Computed values

loss of one F atom from adsorbed BH2F to the Rh(111) surface, leaving BH2* and F*
functional: RPBE//rev-vdW-DF2
remark: the path may rise further; only an estimate, as no saddle converged
activation energy (E_a) relative to the adsorbed reactant state: 0.01 eV
E_TS − E(gas-phase reactant): 0.04 eV

loss of one H atom from adsorbed CH2CHCHO to the Cu(111) surface, leaving CHCHCHO* and H*
functional: RPBE//rev-vdW-DF2
remark: the reactant is unbound in this method, so this means little
activation energy (E_a) relative to the adsorbed reactant state: 1.16 eV

the reaction CH2CCH2* → CH2C* + CH2* on Si-terminated tetragonal WSi2(112)
functional: RPBE//rev-vdW-DF2
remark: the surface itself rearranges
activation energy (E_a) relative to the adsorbed reactant state: 0.88 eV
E_TS − E(gas-phase reactant): -0.39 eV

PO* → O* + P* on Ru/Si-terminated CsCl-type RuSi(110)
functional: RPBE//rev-vdW-DF2
activation energy (E_a) relative to the adsorbed reactant state: 0.96 eV

reaction Mo(C6H6)* → Mo(cyclo[CCHCHCHCHCH])* + H* on Mo(111)
functional: rev-vdW-DF2
remark: this method missed its lab check
activation energy (E_a) relative to the adsorbed reactant state: 0.82 eV

the reaction Ru(Me-amd)2(CO)2* → Ru(CH3NC(CH3)NCH2)(Me-amd)(CO)2* + H* on Ru(10-11), Me-amd: N,N'-dimethylacetamidinate
functional: optB88-vdW//rev-vdW-DF2
remark: the same calculation in rev-vdW-DF2 missed its lab check
activation energy (E_a) relative to the adsorbed reactant state: 0.53 eV
E_TS − E(gas-phase reactant): -4.68 eV

scission of surface-bound Rh(C2H4)F5 into surface-bound RhF5 and C2H4 on the Al/Rh termination of RhAl(110)
functional: r2SCAN+rVV10//rev-vdW-DF2
remark: the same calculation in rev-vdW-DF2 missed its lab check; only an estimate, as no saddle converged; further bonds break past the saddle
activation energy (E_a) relative to the adsorbed reactant state: 1.04 eV

reaction Ta((CH3)3CN)(N(CH3)2)* → Ta((CH3)3CN)* + N(CH3)2* on N-terminated ε-TaN(10-11)
functional: RPBE//rev-vdW-DF2
remark: only an estimate, as no saddle converged
activation energy (E_a) relative to the adsorbed reactant state: 0.56 eV

AlH(CH3)F_ads → Al(CH3)F_ads + H_ads on aluminum-terminated RuAl(100)
functional: rev-vdW-DF2
remark: this method missed its lab check
activation energy (E_a) relative to the adsorbed reactant state: 1.06 eV
E_TS − E(gas-phase reactant): -1.29 eV

the reaction Al(CH3CH(CH2)CH3)2(N(CH3)2)* → Al(CH3CH(CH2)CH3)(N(CH3)2)* + CH3CH(CH2)CH3* on Al-terminated γ-TiAl(110)
functional: r2SCAN+rVV10//rev-vdW-DF2
remark: the same calculation in rev-vdW-DF2 missed its lab check; the slab's lower magnetic state isn't used
activation energy (E_a) relative to the adsorbed reactant state: 0.02 eV
E_TS − E(gas-phase reactant): -1.97 eV

SiI2CH2CHCH2* → CH2CHCH2* + SiI2* on Si-terminated IrSi(011) (b < a < c)
functional: r2SCAN+rVV10//rev-vdW-DF2
remark: the same calculation in rev-vdW-DF2 missed its lab check
activation energy (E_a) relative to the adsorbed reactant state: 1.50 eV

breakdown of CCCHCO already adsorbed on tungsten (110) into CHCO* and C2*
functional: rev-vdW-DF2
remark: this method missed its lab check
activation energy (E_a) relative to the adsorbed reactant state: 0.76 eV

reaction SiH3N(CH3)2* → N(CH3)2* + SiH3* on Si/Ti-terminated C54-TiSi2(131) (axes a < b < c)
functional: RPBE//rev-vdW-DF2
activation energy (E_a) relative to the adsorbed reactant state: 0.08 eV
E_TS − E(gas-phase reactant): -0.55 eV

the reaction Al(iPr-amd)(C2H5)2* → Al(iPr-amd)(C2H5)* + C2H5* on Al/Co-terminated CoAl(110), iPr-amd: N,N'-diisopropylacetamidinate
functional: RPBE//rev-vdW-DF2
remark: the saddle has no imaginary mode on a rigid slab; the reactant is unbound in this method, so this means little
activation energy (E_a) relative to the adsorbed reactant state: 0.35 eV

Al(C2H5)Cl2* → AlCl2* + C2H5* on Al-terminated θ-CuAl2(001)
functional: RPBE//rev-vdW-DF2
activation energy (E_a) relative to the adsorbed reactant state: 0.78 eV
E_TS − E(gas-phase reactant): -0.06 eV

IrO(a) → Ir(a) + O(a) dissociation step on the Ir(211) facet
functional: RPBE//rev-vdW-DF2
remark: the barrier may be too low, as DFT didn't follow the whole path
activation energy (E_a) relative to the adsorbed reactant state: 1.34 eV

the reaction cyclo[CH2CH2CH2CHCHCH]* → chd* + H* on Co(0001), chd: 1,3-cyclohexadiene
functional: optB88-vdW//rev-vdW-DF2
remark: the same calculation in rev-vdW-DF2 missed its lab check
activation energy (E_a) relative to the adsorbed reactant state: 0.58 eV

SiH2* decomposition to SiH* + H* over Co/Si-terminated CoSi(100) with 12.8 atoms/nm² of predeposited silicon, 1.17 nm² cell
functional: optB88-vdW//rev-vdW-DF2
remark: the same calculation in rev-vdW-DF2 missed its lab check on clean surfaces' barriers; the surface itself rearranges
activation energy (E_a) relative to the adsorbed reactant state: 0.89 eV
transition-state destabilization relative to the clean surface, both energies referenced to the gas (positive = less stable): 1.12 eV

loss of one N atom from adsorbed NHN to the Ni(111) surface, leaving NH* and N*
functional: RPBE//rev-vdW-DF2
activation energy (E_a) relative to the adsorbed reactant state: 0.89 eV

the reaction SiCl3OC(CH3)(CHC(CH3)(O))* → acac* + SiCl3* on Ni/Si-terminated NiSi(111), acac: acetylacetonate
functional: RPBE//rev-vdW-DF2
remark: a lower, chelated state may have been missed; only an estimate, as no saddle converged
activation energy (E_a) relative to the adsorbed reactant state: 1.37 eV

CH3CH(ads) → CH3C(ads) + H(ads) on NiAl(110) with mixed Al/Ni termination
functional: optB88-vdW//rev-vdW-DF2
remark: the same calculation in rev-vdW-DF2 missed its lab check
activation energy (E_a) relative to the adsorbed reactant state: 0.40 eV

dissociation of adsorbed SiHN(CH3)2 into adsorbed SiN(CH3)2 and an adsorbed H atom on Si-terminated MnP-type RhSi(011) (axes b < a < c)
functional: r2SCAN+rVV10//rev-vdW-DF2
remark: the same calculation in rev-vdW-DF2 missed its lab check
activation energy (E_a) relative to the adsorbed reactant state: 0.80 eV

SiCl3CH3* → CH3* + SiCl3* on the Si-terminated HfSi(210) surface (b < c < a)
functional: r2SCAN+rVV10//rev-vdW-DF2
remark: the same calculation in rev-vdW-DF2 missed its lab check; only an estimate, as no saddle converged
activation energy (E_a) relative to the adsorbed reactant state: 1.01 eV
E_TS − E(gas-phase reactant): 0.25 eV

scission of surface-bound Al(C2H5)I into surface-bound AlI and C2H5 on the Al/Sc termination of Al3Sc(111)
functional: RPBE//rev-vdW-DF2
activation energy (E_a) relative to the adsorbed reactant state: 1.26 eV

splitting of SiCl2SiCl3* into SiCl3* and SiCl2* on the NbSi2(10-12) surface with silicon as the outermost layer
functional: r2SCAN+rVV10//rev-vdW-DF2
remark: the same calculation in rev-vdW-DF2 missed its lab check; the saddle has no imaginary mode on a rigid slab
activation energy (E_a) relative to the adsorbed reactant state: 0.42 eV

the reaction Mo((CH3)3CN)2(N(CH3)2)(NH2)* → Mo((CH3)3CN)2(N(CH3)2)* + NH2* on Mo/N-terminated β-Mo2N(001)
functional: rev-vdW-DF2
remark: this method missed its lab check; the program warned about an electronic state
activation energy (E_a) relative to the adsorbed reactant state: 1.01 eV

*SiHF3 → *SiHF2 + *F on t-MoSi2(112) (tetragonal phase, Si-terminated)
functional: rev-vdW-DF2
remark: this method missed its lab check
activation energy (E_a) relative to the adsorbed reactant state: 0.80 eV
E_TS − E(gas-phase reactant): 0.56 eV

the reaction AlBrCl2* → AlCl2* + Br* on Al-terminated Al3Ti(110)
functional: RPBE//rev-vdW-DF2
activation energy (E_a) relative to the adsorbed reactant state: 0.16 eV
E_TS − E(gas-phase reactant): -1.08 eV

SiHI3_ads → SiI3_ads + H_ads on silicon-terminated TaSi2(10-12)
functional: optB88-vdW//rev-vdW-DF2
remark: the same calculation in rev-vdW-DF2 missed its lab check
activation energy (E_a) relative to the adsorbed reactant state: 0.19 eV
E_TS − E(gas-phase reactant): -0.58 eV

the reaction SiCl2N(C(CH3)(NCH3))(CH3)* → SiClN(C(CH3)(NCH3))(CH3)* + Cl* on Si-terminated CoSi2(111)
functional: optB88-vdW//rev-vdW-DF2
remark: the same calculation in rev-vdW-DF2 missed its lab check
activation energy (E_a) relative to the adsorbed reactant state: 0.63 eV

TaHBr4_ads → TaBr4_ads + H_ads on aluminum-terminated Al3Ta(110)
functional: optB88-vdW//rev-vdW-DF2
remark: the same calculation in rev-vdW-DF2 missed its lab check
activation energy (E_a) relative to the adsorbed reactant state: 0.52 eV

reaction Ni(acac)* → Ni* + acac* on Si-terminated NiSi2(111), acac: acetylacetonate
functional: RPBE//rev-vdW-DF2
remark: the barrier may be far too high, as the path may not begin at the reactant's lowest pose; an earlier saddle may be higher
activation energy (E_a) relative to the adsorbed reactant state: 0.36 eV